Simulation summary

rhombohedral InGaSSe (space group R3m), two-dimensional (2D) nanosheet, N = 3 layers by DFT (LDA) => calculated smallest direct gap 0.836 eV
monoclinic Ga5AlN6 (space group Cm), V_{Ga}[0] defect (site 4 of 5), 36-site supercell by DFT (r2SCAN) => net spin moment of the cell 3 μB, largest spin moment on one atom 0.256 μB
tetragonal NbWMoSi6 (space group I4mm), Mo_{W}[0] defect, relative to the pure elements, supercell of 36 atoms by DFT (PBE) => formation energy -0.43 eV
hexagonal Cs2GeCS (space group P-6m2) by DFT (PBE) (remark: doubtful) => density of states within about 0.2 eV of the Fermi level 0.589 states/eV per atom